{"formula": "Li2AgSbBr6", "sg": "R3, no. 146", "xc": "r2SCAN+rVV10", "average Bader volume per Li atom [Å³]": 3.9, "average Bader volume per Ag atom [Å³]": 20.4, "average Bader volume per Sb atom [Å³]": 20.7, "average Bader volume per Br atom [Å³]": 35.6}